First-principles data

Cd₂TaN₃ (C2/m), ε = +2.4% along [100], all other strain components zero / HSE06 hybrid DFT / calculated band gap 2.11 eV
W₂Pb₂S₅Se₃ (P3m1), pressure: 2 GPa / rev-vdW-DF2 / calculated band gap 0.00 eV
Mg₂SnSe₄ (I4̄2m) / DD-PBE0 / calculated band gap 2.92 eV
CdZn₃S₂Se₂ (Cmm2), in the unit cell of PbZn₃S₂Se₂ / r2SCAN meta-GGA / calculated band gap 1.20 eV
BaAgAl₃ (I4mm) / HSE06 hybrid DFT / calculated band gap 0.00 eV
Mo₂Co (I4/mcm), ε = -2.25% along [110], all other strain components zero / HSE06 hybrid DFT / calculated band gap 0.00 eV
B2 IrAl, pressure: 8 GPa / revTPSS / calculated band gap 0.00 eV
La₃Y₂LuO₉ (P3m1), -2.25% biaxial strain in (101̄0), no Poisson relaxation / DFT (PBEsol) / calculated band gap 3.31 eV